We ran r2SCAN on intermetallic Fe2Co7Ni (C2/m) and found that its Fe 3d orbital occupancy per atom is 6.7, its occupied Fe 3d band center relative to the Fermi level is -2.99 eV, its Co 3d orbital occupancy per atom is 7.8, its occupied Co 3d band center relative to the Fermi level is -2.90 eV, its Ni 3d orbital occupancy per atom is 8.8 and its occupied Ni 3d band center relative to the Fermi level is -2.58 eV.